Simulation summary

At the r²SCAN level, the (110) surface plane of tetragonal WIr [P4/mmm] (5.8 Å thin film) shows a near-Fermi-level density of states (DOS, window half-width ≈ 0.2 eV) of 0.907 states/eV per atom. According to rMS-RPBEl, the (001) surface plane of tetragonal In₈Sn [I4/mmm] (10.0 Å thin film) (remark: doubtful) has a near-Fermi-level density of states (DOS, window half-width ≈ 0.2 eV) of 0.412 states/eV per atom. At the GGA-PBEsol level, the (100) surface of Hf8Al [I4/mmm] (9.4 Å film) shows a near-Fermi-level density of states (DOS, window half-width ≈ 0.2 eV) of 1.093 states/eV per atom. At the HSE06+D3(BJ) level, a sheet of Zr3TaS8 [R-3m] (3 layers) shows a near-Fermi-level density of states (DOS, window half-width ≈ 0.2 eV) of 0.305 states/eV per atom.